First-principles data

Compound & System & Method & Remark & Metal off-centering along the armchair direction at s = 0.34 Å [Å] & Metal off-centering along the armchair direction at s = 0.38 Å [Å] & Metal off-centering along the armchair direction at s = 0.42 Å [Å] \\
\hline
an SnS-type monolayer of Pb2SSe (Pb and S above, Pb and Se below) & uniform polarization reversal at fixed lattice, s is the path length over all atoms & r2SCAN+rVV10 & not checked against measurements & -0.09 & -0.11 & -0.13 \\